Calculations on the 237Np Mössbauer spectrum of CsNpO2(CO3) in P63/mmc, hexagonal with DFT-r2SCAN yield a Np isomer shift relative to NpAl2 of -17 mm/s. Calculations on the 237Np Mössbauer spectrum of NpIr3B2 in P6/mmm, hexagonal with DFT-r2SCAN yield a Np isomer shift relative to NpAl2 of 6 mm/s. With DFT-r2SCAN, we obtain for the 237Np Mössbauer spectrum of TlBa2NpO6 in C2/m, monoclinic a Np isomer shift relative to NpAl2 of -82 mm/s. With DFT-r2SCAN, we obtain for the 237Np Mössbauer spectrum of NpCu4Al8 in I4/mmm, tetragonal a Np isomer shift relative to NpAl2 of 13 mm/s.